DFT results

We ran PBE+D3 on InAlS$_3$ in R32, no. 155 and found that its average electron effective mass is 0.14 m_0.
We ran LDA on an isolated sheet of Bi$_2$Te$_2$S in R$\bar{3}$m, no. 166 (3 ML) and found that its average electron effective mass is 0.07 m_0.
We ran PBE+D3(BJ) on an isolated sheet of WMoS$_2$Te$_2$ in Cm, no. 8 (layer count 1) (remark: doubtful) and found that its average electron effective mass is 1.02 m_0.
We ran GLLB-SC on Ga8TeSSe6 in #8 and found that its average electron effective mass is 0.17 m_0.
When In$_2$B$_3$AlAs$_6$ in Cm, no. 8 is calculated with r²SCAN (remark: doubtful), the average electron effective mass is 0.31 m_0.
When Mg$_6$AsP$_2$Br$_3$ in R32, no. 155 is calculated with TPSS, the average electron effective mass is 0.24 m_0.
When an isolated sheet of 2H-plumbous iodide (layer count 1) is calculated with LDA, the average electron effective mass is 0.25 m_0.
We ran LDA on a sheet of Mo3S4Se2 in Cm (1 layer) and found that its average electron effective mass is 0.53 m_0.
When K$_4$SnI$_6$ in Pbam, no. 55 is calculated with PBE, the average electron effective mass is 0.88 m_0.
When Si$_2$GeS$_6$ in C2, no. 5 is calculated with PBEsol (remark: doubtful), the average electron effective mass is 0.61 m_0.
We ran PBE+D3 on an isolated sheet of Sn$_2$S$_3$Se in Cm, no. 8 (2 ML) (remark: doubtful) and found that its average electron effective mass is 0.38 m_0.
When Hf$_2$Sn$_2$S$_3$Se$_5$ in Cm, no. 8 is calculated with r2SCAN+rVV10, the average electron effective mass is 0.74 m_0.
When Be$_2$Zn$_3$S$_2$Te$_3$ in Cm, no. 8 is calculated with revPBE, the average electron effective mass is 0.18 m_0.
When CdAlGaTe$_4$ in I$\bar{4}$, no. 82 is calculated with RPBE+D3 (remark: doubtful), the average electron effective mass is 0.57 m_0.
We ran r²SCAN on Al$_3$InGa$_2$P$_3$As$_3$ in Cm, no. 8 (remark: doubtful) and found that its average electron effective mass is 0.30 m_0.
When an isolated sheet of SnGeS$_2$Se$_2$ in Cm, no. 8 (2 ML) is calculated with PBE+D3(BJ) (remark: doubtful: the gap is so narrow that the bands may be inverted), the average electron effective mass is 0.32 m_0.